Computed values

Formula  Symmetry  Case  Functional  Result
Sb4AlNAs4  I-4, No. 82  -1% strain applied along the [110] axis  DFT (PBEsol)  lowest optical phonon at the zone centre (negative if imaginary) 49.20 cm⁻¹
Ta2WTi  Fm-3m  -  vdW-DF-cx  formation energy -0.03 eV per atom
BaMg2S3  P-3m1, No. 164  -  DFT (LDA)  calculated band gap 1.34 eV
LaFe2Ge2  I4/mmm, No. 139  -  DFT (r2SCAN)  volume 17.2 Å³ per atom